Computed values

| Formula | Space group | Case | Method | Result | experiment |
|---|---|---|---|---|---|
| ScCr2B6 | P6/mmm | - | r²SCAN | mass density 4.654 g/cm^3; mean nearest-neighbour distance 1.948 Å; lattice constant a 5.231 Å; unit-cell parameter c 6.440 Å; ⟨d⟩ from the Cr site to its 12 NNs 2.337 Å | - |
| orthorhombic CuFe₂Ca₃O₈ | No. 47 | - | r²SCAN | mass density 4.448 g/cm^3; mean nearest-neighbour distance 2.015 Å; lattice constant a 3.657 Å; lattice constant b 3.809 Å; unit-cell parameter c 11.35 Å; mean first-shell distance ⟨R⟩ for the Ca site 2.639 Å | - |
| TaRu7 | Fm-3m | - | r²SCAN | mass density 13.09 g/cm^3; mean nearest-neighbour distance 2.711 Å; lattice constant a 7.667 Å; ⟨d⟩ from the Ru site to its 12 NNs 2.711 Å | - |
| triclinic MoPbSe₄ | No. 2 | - | GGA-PBEsol | mass density 6.859 g/cm^3; mean nearest-neighbour distance 2.518 Å; lattice constant a 6.466 Å; lattice constant b 6.815 Å; unit-cell parameter c 7.662 Å; ⟨d⟩ from the Pb site to its 6 NNs 3.066 Å | - |
| trigonal In₃Co₂Ni₆Pd | No. 156 | - | GGA-PBEsol | mass density 9.842 g/cm^3; mean nearest-neighbour distance 2.495 Å; lattice constant a 4.164 Å; unit-cell parameter c 10.35 Å; ⟨d⟩ from the Co site to its 14 NNs 2.729 Å | - |
| triclinic MgAgCaSr | No. 2 | - | GGA-PBEsol | mass density 3.568 g/cm^3; mean nearest-neighbour distance 3.035 Å; lattice constant a 7.789 Å; lattice constant b 7.835 Å; unit-cell parameter c 8.748 Å | - |
| monoclinic SiSe₂ | No. 14 | - | r²SCAN | mass density 3.854 g/cm^3; mean nearest-neighbour distance 2.289 Å; lattice constant a 7.845 Å; lattice constant b 8.001 Å; unit-cell parameter c 15.69 Å; lattice angle β of the conventional cell 102.4 degrees | SiSe2 (Ibam): density = 3.65 g/cm³ |
| B1 TbTe | - | biaxial ε∥ = +2%, (110) plane | GGA-PBEsol | mass density 8.010 g/cm^3; mean nearest-neighbour distance 3.079 Å; minimum first-shell distance around Te 3.079 Å; longest Te bond length in the first coordination shell 3.135 Å | - |
| hexagonal AuSbO₂ | No. 194 | - | r²SCAN | mass density 8.456 g/cm^3; mean nearest-neighbour distance 2.099 Å; lattice constant a 3.614 Å; unit-cell parameter c 12.18 Å; ⟨d⟩ from the Sb site to its 6 NNs 2.323 Å | - |
| CdZn2O3 | I-4m2 | - | r²SCAN | mass density 6.079 g/cm^3; mean nearest-neighbour distance 2.019 Å; lattice constant a 3.326 Å; unit-cell parameter c 14.38 Å; ⟨d⟩ from the Cd site to its 4 NNs 2.195 Å | - |
| orthorhombic CuZn₅SiO₈ | No. 71 | - | r²SCAN | mass density 6.020 g/cm^3; mean nearest-neighbour distance 1.936 Å; lattice constant a 5.770 Å; lattice constant b 6.001 Å; unit-cell parameter c 8.707 Å; ⟨d⟩ from the Cu site to its 6 NNs 2.132 Å | - |
| W5Mn | Cmmm | - | GGA-PBEsol | mass density 18.00 g/cm^3; mean nearest-neighbour distance 2.655 Å; lattice constant a 4.388 Å; lattice constant b 13.09 Å; unit-cell parameter c 3.127 Å; ⟨d⟩ from the Mn site to its 8 NNs 2.670 Å | - |